Task: estimate the DD-PBE0 on HSE06 geometries result for C on Al's site next to N on O's site in α-Al2O3 [R-3c] (charge -1, spin 1/2, about C1 symmetry, nucleus: Al with 6 O at 1.75 to 2.12 Å, 3.15 Å from the atom with the most spin) (remark: this charge is never the stable one).
Answer: quadrupole coupling eQVzz/h of ²⁷Al -8.27 MHz and net spin on the atom (in its Voronoi cell) 0.007 electrons

Task: estimate the DD-PBE0 on HSE06 geometries result for the As$_{N}$ defect in aluminium nitride (AlN) (charge +2, spin 1, about Cs symmetry, nucleus: Al with 3 N at 1.84 to 1.86 Å and 1 As at 2.31 Å, 2.31 Å from the atom with the most spin).
Answer: quadrupole coupling eQVzz/h of ²⁷Al 11.4 MHz and net spin on the atom (in its Voronoi cell) 0.021 electrons